Compound & Symmetry & Case & Theory & Remark & Result \\
\hline
reaction Ni(CH2CHCH2)(Cp)* → Ni(CH2CHCH2)* + (Cp)* on Al/Ni-terminated NiAl(110) precovered with 4.3 C2H5 per nm² & - & 0.94 nm² cell & harmonic transition-state theory on RPBE//rev-vdW-DF2 & the layer rearranges into a higher form than its reference, and a lower one may exist; a lower path, on which other bonds change too, may exist; a lower path may have been missed; only an estimate, as no saddle converged; may be too fast, as any rise to the separated fragments isn't counted; the reactant is unbound in this method, so this means little & 200 °C forward rate constant, log10(k/s⁻¹) -27.0; 300 °C forward rate constant, log10(k/s⁻¹) -20.2; 400 °C forward rate constant, log10(k/s⁻¹) -15.4 \\
bare Si(001)-2×1 & - & reaction GeH3C4H9(g) → GeH2C4H9* + H* (dissociative adsorption) at neighbouring atoms of two dimers in one row (bare Si and bare Si), 2.36 nm² cell & RPBE//r2SCAN+rVV10 & not checked against measurements; a state with two lone dangling bonds may have a lower, spin-polarized form & energy change on forming the product from the separated reactants -1.31 eV \\
corundum (alumina) & - & O vacancy neighboring La at the Al position, charge -1, spin 1/2, about C1 symmetry, nucleus: O with 3 Al at 1.79 to 1.90 Å and 1 La at 2.45 Å, 2.45 Å from the atom with the most spin & DD-PBE0 on HSE06 geometries & - & ¹⁷O Fermi contact term -33.1 MHz; ¹⁷O dipolar hyperfine coupling T (A∥ = a_iso + 2T) -5.36 MHz; electric quadrupole interaction constant eQV_zz/h of O-17 2.85 MHz; site spin magnetisation (Voronoi-cell integration) 0.050 electrons \\
clean Y2O3(111) (bixbyite, space group Ia-3) & - & surface Y atom (bonded to 5 O, and to O of the adsorbate; 0.8 Å below the adsorbate-free surface's top heavy atom) beside reacted acetylacetone (enol) (split into C5H7O2 (on Y) and H (on O)), coverage 0.52 per nm² & PBEsol ΔSCF on r2SCAN+rVV10 geometries & its lab check passed, but had no case like this; other products may be lower; less sure for a transition metal in a compound & Y 3d5/2 BE shift from the substrate signal 0.33 eV \\
cubic niobium & Im-3m, No. 229 & H-O interstitial pair, 108-site supercell, 4.08 Å apart, sharing 1 host neighbour, H beside 4 Nb, O beside 6 Nb & r2SCAN & - & V_rel(pair) − ΣV_rel(isolated defects) -0.2 Å^3; largest shift in position of any host atom 0.40 angstrom; partial charge on hydrogen from Bader analysis -0.70 e; nearest H–Nb separation 1.90 angstrom; partial charge on oxygen from Bader analysis -1.38 e; nearest O–Nb separation 2.05 angstrom \\
amorphous In-Ga-Zn-O (In:Ga:Zn = 2:3:1) & - & O atom (bonded to 3 Ga; 3.39 Å from the defect) at interstitial H (charge -1; as H on metal; nearest metals In at 1.7 Å, In at 3.0 Å, Ga at 3.1 Å, Ga at 3.3 Å and Ga at 3.6 Å) & HSE06 on r2SCAN geometries & such values missed their lab check; a learned potential made the glass; usually not the lowest form at this charge & oxygen-17 quadrupolar coupling C_Q 5.31 MHz \\
clean Si(001)-(2×1) capped with a single atomic layer of Ge & - & reaction Al (second layer) + Ge (top layer) → Al (top layer) + Ge (second layer) (direct exchange between the top two layers; the two bonded atoms swap places directly, with no adatom or vacancy to help), 2.36 nm² cell & HSE06-D3(BJ)//r2SCAN+rVV10 & not checked against measurements; its electronic state is in doubt; the reference surface relaxed to a lower form & ΔE‡ 1.27 eV \\
fluorinated monoclinic HfO2(-111), with 18.3 F per nm², after adding 3.1 HF per nm² & - & one impact of a neutral 25 eV Ar atom, incident along the normal, aimed at a point 0.1 Å from the highest Hf atom, on a line that passes 0.82 Å from F 1.7 Å above the top and 0.10 Å from Hf at the top, slab at 0 K & r2SCAN+rVV10 on r2SCAN geometries & not checked against measurements; a longer run might end differently; one trajectory, not a mean & energy of the relaxed post-impact slab and all outgoing species at rest, relative to the initial slab plus the isolated projectile 1.66 eV \\
amorphous In-Zn oxide (In:Zn = 2:1) & - & In atom (with a share of the trapped electrons; neighbours O at 2.18, 2.21, 2.24 and 2.31 Å; nearest metal In at 2.81 Å; 2.14 Å from the defect) at an O vacancy holding one H (charge -1; as H on metal; the missing O was bonded to 3 In and 1 Zn; nearest metals In at 1.9 Å, In at 2.1 Å, In at 2.6 Å, Zn at 2.7 Å and In at 2.9 Å) & r2SCAN & such values missed their lab check, which had only other elements; a learned potential made the glass; it may ionize in a larger cell; metals trap two of the electrons, and in HSE06 such forms are almost never as stable as charge +1; the sign means little, as η is near 1 & ¹¹⁵In NQCC (C_Q) -100 MHz; asymmetry ηQ of the quadrupole coupling tensor 0.97 \\
amorphous In-Ga-Zn-O (In:Ga:Zn = 5:1:6) & - & O atom (bonded to 1 In, 1 Ga and 2 Zn; 3.24 Å from the defect) at an O vacancy holding one H (charge -1; as H on metal; the missing O was bonded to 1 In, 1 Ga and 2 Zn; nearest metals Ga at 1.5 Å, Zn at 1.9 Å, In at 2.0 Å, Zn at 2.7 Å and Zn at 2.8 Å) & r2SCAN & not checked against measurements; a learned potential made the glass; it may ionize in a larger cell; metals trap two of the electrons, and in HSE06 such forms are almost never as stable as charge +1; without the cell's charged background, about 0.2 eV higher per unit of positive charge; with the core hole its sign may differ & O 1s binding energy shift in the initial-state approximation, relative to the O mean in the pristine film 0.12 eV; initial-state O 1s core-level binding energy shift relative to the same atom in the defect-free structure 0.04 eV \\
alpha-quartz silica & - & Mg at the Si position neighboring Hf at the Si position, charge -1, spin 1/2, about C1 symmetry & DD-PBE0 on HSE06 geometries & HSE06, which gave the structure, may spread the hole too far & combined contribution of all hafnium atoms to the net spin magnetisation 0.00 electrons; combined contribution of all magnesium atoms to the net spin magnetisation -0.01 electrons; combined contribution of all oxygen atoms to the net spin magnetisation 1.01 electrons; combined contribution of all silicon atoms to the net spin magnetisation 0.00 electrons \\
a shorted capacitor of wurtzite AlN (0001) between Ni(001) electrodes & - & 8 cation planes thick, fcc Ni strained to fit the film, abrupt single-domain model & LDA on r2SCAN+rVV10 geometries & not checked against measurements; the electrode is strained by up to 5.8% & out-of-plane electric field in the film (negative when opposite to the polarization) 0.5 MV/cm \\
amorphous InGaO_x (In/Ga = 3/1) & - & O atom (bonded to 3 In and 1 Ga at 1.99 to 2.20 Å), defect-free, quenched sample 8 & r2SCAN with semicore states & such values missed their lab check; a learned potential made the glass & oxygen-17 quadrupolar coupling C_Q 2.81 MHz \\
Ir(211) surface step CH3OH(a) → CH2OH(a) + H(a) (1.6 MeCp/nm² preadsorbed) & - & 1.82 nm² cell & r2SCAN+rVV10//rev-vdW-DF2 & the same calculation in rev-vdW-DF2 missed its lab check on clean surfaces' barriers & Ea from the adsorbed reactant 0.52 eV; ETS − E(separately adsorbed products) 1.35 eV \\
the reaction RuCl2(CO)3* → RuCl2(CO)2* + CO* on Ru(0001) precovered with 3.9 Cl per nm² & - & 1.02 nm² cell & rev-vdW-DF2 & the saddle has no imaginary mode on a rigid slab; the layer rearranges into a higher form than its reference, and a lower one may exist & dTS(Ru-C), breaking bond 2.88 angstrom; q_Bader(ads) at the TS -1.15 e; change in forward activation energy on including zero-point energy -0.02 eV \\
Ni/Zn(0001) (single adatom, B step, triangular microfacet) & - & - & transition-state theory on r2SCAN+rVV10 & this method missed its lab check on barriers; a lower site may have been missed; the adatom is metastable, as it's lower once it enters or rearranges the surface; the prefactor is assumed, and may be tenfold off; only a scale, as the barrier is under 3 kT & per-path rate constant for hopping along the foot of the step at 400 °C 9.7e+11 s⁻¹ \\
GaN(10-10), with one F on each top Ga and one H on each top N & - & surface F atom (bonded to Si of the adsorbate; accepting an H bond from N; 0.7 Å above the adsorbate-free surface's top heavy atom) beside reacted SiMe3Cl (split into C3H9FSi (with F from the slab, with no bond to the surface) and Cl (on Ga)), coverage 1.01 per nm² & r2SCAN ΔSCF on r2SCAN+rVV10 geometries & its lab check passed, but had no case like this; other products may be lower & F 1s core ionization energy (relative to the vacuum level of the surface with no adsorbate, calibrated using one experimental peak) 691.79 eV \\
AlN & F-43m & in tension along [111], other stresses relaxed & r2SCAN & - & E (small strain) 454 GPa \\
cubic ruthenium monosilicide & Pm-3m, No. 221 & in uniaxial strain normal to (100), lateral lattice held & r2SCAN & run without spin, though a magnetic state lies lower at the highest stress; past the first instability in r2SCAN & spacing of the Ru-Ru neighbours stretched most by the load at 48% strain in tension 4.311 angstrom; spacing of the Ru-Ru neighbours stretched most by the load at 51% strain in tension 4.399 angstrom \\
β-Ga2O3 & C2/m & vacancy of Ga next to interstitial H, on the Ga site with 4 O neighbours at a mean 1.84 Å, net spin 1 μB at charge -1 and 0 μB at charge -2, in a metastable form at charge -1 & DD-r2SCAN & the host also self-traps holes; from an extrapolated curve; such barriers missed their lab check, and real ones can be far lower & classical activation energy for hole capture at charge -2, from the CC diagram 0.22 eV \\
3C-gallium phosphide & - & Pt at the Ga position, charge +1, spin 1, about Cs symmetry, nucleus: P with 1 Pt at 2.32 Å and 3 Ga at 2.37 to 2.41 Å, 2.32 Å from the atom with the most spin, mean of 2 alike & DD-PBE0 on HSE06 geometries & the ground state is unsure; the isotropic part lacks core polarization & A_iso(³¹P) 51.5 MHz; ³¹P dipolar HFC A_dip (A∥ = A_iso + 2A_dip) 28.5 MHz \\
cubic AlMo3 & Pm-3n, No. 223 & freestanding nanowire (growth direction [100], diameter 0.56 nm), 8 atoms per repeat, as Al2Mo6 & r2SCAN & not checked against measurements & formation energy per atom relative to the parent bulk crystal at 0 K 1.997 eV per atom; effective surface energy γ_eff at 0 K (excess energy per nominal area) 2.95 J/m^2 \\
aqueous cleavage of the Ge-Ge bond of Ge(OH)-Ge at a corner of a ten-atom cage cut from germanium and capped with H, as on a (111) face (a cluster model of germanium) by HF & - & 3 further explicit waters, etchant at 1 mol/L, associative path & r2SCAN-D4/SMD//B3LYP-D4 & this method missed its lab check; the change with temperature is unreliable; rough, as its top isn't a saddle; ωB97M-V's barriers for Ge and SiGe are far above those from measured etch rates & log10(k_Eyring/s⁻¹) per bond at 80 °C with 1 mol/L etchant -7.9 \\
uncoated TiC(100) substrate & - & ordered monolayer of the carboxylic acid C7H6O2 (R-COOH → RCOO* + ½ H2, R = phenyl), 3.57 molecules per nm², 1 per cell & BEEF-vdW on rev-vdW-DF2 geometries & this kind of calculation missed its lab check; such changes were mostly too negative & work function change upon coating -0.63 eV \\